First-principles data

At the PBE0-D3(BJ)//ωB97X-D3(BJ) level, the gas-phase dissociative ionization e⁻ + RhCp(CO)(SMe2) → RhCp(SMe2) + CO⁺ + 2 e⁻ (remark: not checked against measurements; a ground state's spin is unsure) shows a 0 K thermochemical limit for the reaction of 16.43 eV. According to HSE06 ΔSCF, a Si atom (bonded to 3 O at 1.60 to 1.65 Å and 1 Si at 2.58 Å; 1.4 Å from the defect's centre; 3.3 Å into the amorphous SiO2 from the interface) at an O vacancy (charge 0; 3.1 Å into the amorphous SiO2 from the interface) in a stack of amorphous HfO2 on an amorphous SiO2 substrate (remark: atoms' shifts narrowly missed their lab check; one small model of the interface; the frozen core made Si's shifts 12% too large in test molecules) has a Si 2p binding energy shift with respect to the same atom without the defect of -0.58 eV. According to HSE06 (partly with r2SCAN force constants) + T-matrix and Boltzmann transport, substitutional Gd on the Si site (Gd_Si) in 4H-SiC (1×10²⁰ cm⁻³ defects of charge -1 on quasi-cubic Si sites of the 4H lattice, mean over crystal directions, ignoring scattering by free carriers) (remark: the same calculation in r2SCAN missed its lab check on dopants that give free carriers; from a small supercell, whose images affect the defect strongly) has a lattice thermal conductivity κ_L at 300 K in the mass-only approximation for defect scattering of 157 W m⁻¹ K⁻¹. According to r2SCAN+rVV10, a polar Pca2_1 Hf0.5Zr0.5O2(001) slab between two CoAl(110) electrodes held at the same potential (8 cation planes thick, ordered alloy, CsCl-type CoAl strained to fit the film, abrupt single-domain model, polarization counted from cubic fluorite, polarized from bottom to top, with one O moved from the film's outermost layer into the electrode at the bottom interface, one per 79 Å², neutral cell, planes counted from the interface that the polarization points away from) (remark: not checked against measurements; the electrode is strained by up to 6.9%) has a g(E_F) for cation layer 7 of 0.0042 per eV per cation and a g(E_F) for cation layer 8 of 0.066 per eV per cation. At the scalar-relativistic r2SCAN level, an isolated neutral Sc–Xe atom pair (lowest-lying state found, central collision (b = 0), energy in the centre-of-mass frame) (remark: not checked against measurements) shows a distance of closest approach at 1 eV of 2.536 Å, a distance of closest approach at 3 eV of 2.206 Å, a distance of closest approach at 10 eV of 1.851 Å, a distance of closest approach at 30 eV of 1.526 Å, a distance of closest approach at 100 eV of 1.172 Å and a distance of closest approach at 300 eV of 0.880 Å. According to PBE0-D3(BJ)//ωB97X-D3(BJ), gaseous CrS3 (name: chromium trisulfide) (remark: not checked against measurements; not a one-electron transition, so may not be a spectrum's first strong band) has a vertical electron affinity (VEA) of 3.43 eV and a vertical electron detachment energy of the anion of 3.57 eV. At the transition-state theory on rev-vdW-DF2//r2SCAN+rVV10 level, the reaction HfCp(NMe2)3 → C11H22HfN3* + H* (by C-H scission; HfCp(NMe2)3 = (cyclopentadienyl)tris(dimethylamido)hafnium) at a full inhibitor layer of HCOOH (bound by HCOOH → CHO2* + ½ H2; 6.7 per nm²) on clean (111) surface of copper (1.48 nm² supercell, gas pressure 10 Pa) (remark: not checked against measurements; an unconfirmed saddle; the inhibitors move aside, over an unknown barrier; with estimated vibrations) shows an Arrhenius activation energy at 250 °C, relative to the adsorbed state of 0.55 eV, a log10 of the surface reaction rate constant relative to the adsorbed state, k in s⁻¹, T = 250 °C of 7.4, a log10 of the reverse rate constant in s⁻¹ at 250 °C of 6.0 and a log10 of the reaction probability per impingement at T = 250 °C of -4.7. According to DFT-r2SCAN, substitutional N on the O site adjacent to substitutional Si on the Zr site (N_O–Si_Zr) in monoclinic ZrO2 in P21/c (O site (4 × Zr, 2.15–2.27 Å), q = -1) (remark: such values missed their lab check) has an initial-state O 1s core-level binding energy shift relative to the pristine crystal for an atom 1.9 Å from the defect center of 0.18 eV, an initial-state O 1s core-level binding energy shift relative to the pristine crystal for an atom 2.1 Å from the defect center of 0.24 eV, an initial-state O 1s core-level binding energy shift relative to the pristine crystal for an atom 2.4 Å from the defect center of 0.19 eV, an oxygen 1s initial-state core-level shift (CLS) in binding energy with respect to the pristine crystal, for the one atom with the lower value among 2 inequivalent types 2.7 Å from the center of the defect of -0.76 eV, an initial-state O 1s core-level shift (CLS, binding-energy scale) from pristine bulk for one atom in the shell 2.7 Å from the defect center, higher in value of the shell's 2 site classes of -0.68 eV and an initial-state O 1s core-level binding energy shift relative to the pristine crystal for an atom 3.1 Å from the defect center of -0.10 eV.